DFT results

1. Ru4Ca2Sr2SiGe3 (I4mm), (001)-plane biaxial strain: +2.4%: MS-B86bl density of states within about 0.4 eV of the Fermi level 0.373 states/eV per atom